At the rev-vdW-DF2 level, TlHCl2 (space group P21/m) shows an isotropic shear modulus μ (Hill approximation) of 3.57 GPa, a Hill Young's modulus EH of 9.36 GPa and a νH of 0.312.

At the HSE06 hybrid DFT level, ferroelectric LiNbO3 (space group R3c, #161) shows a calculated bandgap of 4.97 eV. In the lab, it shows a band gap of 4.0 eV (trigonal).

According to DFT (PBEsol), TaW2Ru (space group Fm-3m, #225) has an electronic density of states near the Fermi level (within about 0.2 eV) of 0.851 states/eV per atom, an average vF of 3.858 10⁵ m/s, an isotropic shear modulus μ (Hill approximation) of 117.8 GPa, a Hill Young's modulus EH of 311.4 GPa, a second-order elastic constant C11 of 437.1 GPa and a second-order elastic constant C12 of 218.7 GPa.

According to HSEsol, RbTlSc2Te4 (space group P-6m2, #187) has a volume of 31.7 Å³ per atom.

According to r2SCAN+rVV10, CoFe7 (space group Fm-3m, #225) has an electronic density of states near the Fermi level (within about 0.2 eV) of 0.848 states/eV per atom, a spin polarization around the Fermi energy of -72.29 % and a maximum local spin moment of 2.899 Bohr magnetons.

At the r2SCAN meta-GGA level, Ti3CoPd2Ge3 (space group Amm2, #38) shows a lattice parameter along the a axis of 3.727 Å, a b of 11.36 Å, a length of lattice vector c of 6.322 Å, a density of 7.854 g/cc and an average nearest-neighbour interatomic distance of 2.476 Å.

According to DFT (PBEsol), Ta2CrFeRu2 (space group C2/m, #12) (+1.5% strain applied along the [100] axis) has a volume of 14.1 Å³ per atom.

According to optB88-vdW, LaAuO2 (space group Pnnm) (+1.5% biaxial strain in the (010) plane) has a strain energy of 3.920 meV per atom and a mean in-plane stress (negative in compression) of 2.290 GPa.

At the MACE-MPA-0 (machine-learned potential) level, BaSrPbRuO6 (space group F-43m, #216) (remark: not the ground state) shows a wavenumber of the lowest-lying optical phonon at the Brillouin zone centre (negative if imaginary) of -180.0 cm-1.

At the PET-OMat-S (machine-learned potential) level, Cs2AgCoCl6 (space group P-3m1) shows a second-order elastic constant C11 of 19.19 GPa, a second-order elastic constant C12 of 6.80 GPa, a second-order elastic constant C13 of 0.57 GPa, a second-order elastic constant C33 of 33.70 GPa and a second-order elastic constant C44 of -1.76 GPa.

At the r2SCAN+rVV10 level, RhSi4O10 (space group P4/ncc, #130) shows a calculated bandgap of 1.32 eV.

According to PET-OMat-S (machine-learned potential), CuSn2Sb3 (space group Cc, #9) has a wavenumber of the lowest-lying optical phonon at the Brillouin zone centre (negative if imaginary) of 30.65 cm-1.

At the rVV10 level, GeHBr3 (space group P63) shows an electron effective mass m* of 0.69 m0.

At the optPBE-vdW level, Ta3Co3Cu4 (space group P3m1, #156) (remark: doubtful: it includes the strain energy of another functional's geometry) shows a formation enthalpy of 0.29 eV/atom.

According to PBEsol+DMFT, Y2Ru3Cu (space group R-3m, #166) has a largest long-lived d-shell local moment in the paramagnetic state of 0.244 Bohr magnetons, an instantaneous d-shell moment (maximum over sites) of 1.551 Bohr magnetons and a quasiparticle mass enhancement of 1.282.

According to rev-vdW-DF2, Hf3S4Te2 (space group P3m1, #156) has a formation enthalpy of -1.41 eV/atom.

According to r2SCAN meta-GGA, TaWS5 (space group C2/c, #15) (at 1.5 GPa) has a lattice parameter along the a axis of 10.07 Å, a b of 7.370 Å, a length of lattice vector c of 8.657 Å, a density of 5.894 g/cc, an average nearest-neighbour interatomic distance of 2.324 Å and a shortest bond length from S to its first coordination sphere of 2.307 Å.

According to N12-SX, SrAgAl3Ga3 (space group P4mm, #99) (-1.5% (100) biaxial strain) has a calculated bandgap of 0.00 eV.

According to HSE06@PBE, K3SiBr7 (space group P4/mbm, #127) has a calculated bandgap of 2.96 eV.

At the rigid-ion Morse (force field) level, orthorhombic-I ZrO2 (space group Pbca, #61) (under +4.5% shear between [010] and [001]) shows a strain energy of 11.34 meV per atom and a shear stress of 7.081 GPa.

At the r2SCAN meta-GGA level, Fe2Pd3Pt2Ni (space group Amm2, #38) (under uniaxial strain of -4.5% in the [010] direction, other dimensions fixed) shows a net magnetic moment μ of 1.03 μ_B/atom.

At the DFT (PBEsol) level, In4C2SSe (space group I-4) shows a hole effective mass (harmonic mean over directions) of 0.131 m0, an isotropic shear modulus μ (Hill approximation) of 36.62 GPa, a Hill Young's modulus EH of 95.91 GPa, a second-order elastic constant C11 of 117.7 GPa and a second-order elastic constant C12 of 67.11 GPa.

According to r2SCAN+D3(BJ), C8H6Te2 (space group P21/c, #14) (at 0.5 GPa) has a calculated min. direct gap of 1.996 eV.

According to HSE06 hybrid DFT, Na2BaSrB2O6 (space group Cm, #8) has a calculated bandgap of 5.42 eV.